compound, symmetry, system, measured, theory, remark, result
titanium molybdenum rhenium sulfide TiMo2ReS8, "Pmm2, orthorhombic", biaxially strained by -0.5% in the (010) plane, -, PBE+D3(BJ), -, longest distance from Re to its first shell of neighbours 2.391 Å; strain normal to the (010) plane 0.068 %
ordered Sn0.5Ge0.5Ti2O6, "C2, monoclinic", -, -, SevenNet-0 (machine-learned potential), -, shear modulus (Hill average) 11.76 GPa; Young's modulus (Hill average) 25.52 GPa; Poisson's ratio (Hill average) 0.085; longitudinal speed of sound in a polycrystal 3.043 km/s; transverse speed of sound in a polycrystal 2.049 km/s; elastic Debye temperature 249.9 K
InCl, Cmcm, +2.4% uniaxial strain along [010], -, HSE06@PBE, -, calculated band gap 1.3 eV
Cu2MnHfF8, I-4, -, -, PBE+U, -, lattice constant a 5.429 Å; lattice constant c 10.16 Å
Si8C3Ge5, Pm, -, -, GFN1-xTB (tight binding), without LO-TO splitting, highest zone-center phonon 727 cm-1
ordered ZnSe0.5Te0.5, "P3m1, trigonal", -, -, DFT-PBEsol, -, electron effective mass 0.08 m_e
magnesium metastannate, "R32, rhombohedral", at 5 gigapascals, -, rigid-ion Morse (force field), -, volume 11 Å³/atom
indium silver oxide InAg7O4, "R-3m, rhombohedral", -, -, DFT-r2SCAN, -, volume 18 Å³/atom
B1 cadmium sulfide, -, -, "CdS (P63mc): formation enthalpy = -161.9 kJ/mol (single crystal, 298 K)", DFT-r2SCAN, -, formation energy -0.7 eV/atom
Be4I5Br3, P1, -0.5% biaxial strain in the (001) plane, -, r²SCAN+D3(BJ), -, electron effective mass 0.87 m_e
VGeSi, "I4mm, tetragonal", -, -, PET-MAD-S 1.6 (machine-learned potential), -, elastic constant C44 190.8 GPa; Poisson's ratio (Hill average) 0.178; longitudinal speed of sound in a polycrystal 7.198 km/s; transverse speed of sound in a polycrystal 4.504 km/s; elastic Debye temperature 623.2 K
lithium copper cobalt oxide Li4CuCoO4, "P2/m, monoclinic", biaxially strained by +1% in the (001) plane, -, DFT-PBE, -, "largest spin moment on one atom 0.992 μB; energy relative to the unstrained cell 1.140 meV/atom; mean in-plane stress, positive in tension 2.221 GPa"